{"formula": "Al2 Mg1 O6 Zr1", "sg": "P4/mmm, no. 123", "xc": "DFT (PBEsol)", "bulk modulus [GPa]": 210}
{"formula": "NaLiNi2O4", "sg": "P2/m", "xc": "MACE-MPA-0 (machine-learned potential)", "bulk modulus [GPa]": 108}
{"formula": "cubic CdSe", "sg": "F4̄3m, no. 216", "xc": "DFT (PBE)", "bulk modulus [GPa]": 46, "experimental value": "CdSe (P63mc): bulk modulus 55 GPa"}
{"formula": "ordered PbSi₁.₅Ge₂.₅", "sg": "R3m, no. 160", "xc": "PET-MAD-S 1.6 (machine-learned potential)", "bulk modulus [GPa]": 59}